orthorhombic ScMo5 (Cmmm) by PBEsol → mean density of states in a window of roughly ±0.4 eV centred on EF 0.634 states/eV per atom